DFT results

We ran r2SCAN on Fe2Co in P-3m1 and found that its mean atomic volume is 11.5 Å3/atom.
When magnesium hafnium selenide (MgHfSe2) in P6_3/mmc, hexagonal (temperature: 300) is calculated with r2SCAN+rVV10, the c-axis lattice thermal conductivity at 300 K from the Boltzmann transport equation with r2SCAN is 10.57 W/(m K).
We ran Meep, on r2SCAN on rhenium cobalt oxide (Re3CoO) in P-3m1, trigonal (gap: HSE06, wavelength: 365, period: 100, width: 30, height: 150) and found that its extinction ratio of the wire grid at 365 nm is 47.8 dB and its WGP transmission T (λ = 365 nm) is 60 %.
We ran r2SCAN+U on sodium copper oxide (NaCuO2) in C2/m, monoclinic (temperature: 300) and found that its lattice thermal conductivity along the most conductive direction at 300 K (BTE, r2SCAN+U) is 41.12 W/(m K), its κl,avg (300 K, isotopically pure, BTE, r²SCAN+U) is 19.14 W/(m K), its relative weight of four-phonon processes in the scattering of heat-conducting phonons at 300 K (r2SCAN+U Boltzmann transport) is 13.7 %, its Λ50 (r2SCAN+U phonon BTE, 300 K) is 25.7 nm, its r2SCAN+U phonon thermal conductivity in the a direction at 300 K from Boltzmann transport theory is 6.06 W/(m K) and its lattice thermal conductivity along the b axis at 300 K (BTE, r2SCAN+U) is 41.12 W/(m K).